First-principles data

monoclinic CoIrSb6 [C2/m] by r²SCAN -> ΔEf -0.27 eV/atom
cubic Y3Te4 [Pm-3m] by r²SCAN+rVV10 -> ΔEf -1.58 eV/atom
tetragonal BaCdTe2 [I-42d] by r²SCAN -> ΔEf -1.22 eV/atom
tetragonal CdSb2 [P41212] by r²SCANh -> ΔEf -0.10 eV/atom
rutile tellurium(IV) oxide by r²SCAN -> ΔEf -0.72 eV/atom; vs observed: TeO2 (P41212): formation enthalpy = -322.6 kJ/mol, or -1.115 eV/atom (298 K)
monoclinic lead metatantalate [C2/c] by r²SCAN -> ΔEf -2.76 eV/atom
cubic VMo [Fd-3m] by r²SCAN -> ΔEf -0.11 eV/atom
rhombohedral PbBi3 [R-3m] by r²SCAN+D4 -> ΔEf 0.05 eV/atom
orthorhombic LaBiO4 [Cmc21] by r²SCAN -> ΔEf -2.13 eV/atom
orthorhombic silicon(IV) oxide [Fdd2] by r²SCAN -> ΔEf -3.05 eV/atom; vs observed: SiO2 (quartz, P3121): formation enthalpy = -217.5 kcal/mol (298 K)
monoclinic disilicon carbide [P21] by r²SCAN -> ΔEf 0.39 eV/atom
tetragonal Li3In2GaTe6 [I-42d] by r²SCAN -> ΔEf -0.77 eV/atom
monoclinic P4O6Se [P21/c] by r²SCAN+rVV10 -> ΔEf -1.52 eV/atom
tetragonal Mg4PdPtAg2 [P4/mmm] by r²SCAN+rVV10 -> ΔEf -0.50 eV/atom
(HXe)(BO) [R3m] by r²SCAN+rVV10 -> ΔEf 0.36 eV/atom
hexagonal lanthanum(II) fluoride [P63/mmc] by HSE06+D3 -> ΔEf -3.67 eV/atom